1. Ru6Co4CuNi (P3m1), 1/1 superlattice: DFT-PBEsol average volume per atom 12.2 Å³ per atom